MS2 gives neutral B in an interstitial position (B_i) in hexagonal close-packed Ir (36-atom cell) an average DOS within approximately ±0.4 eV of the Fermi level of 1.123 states/eV per atom.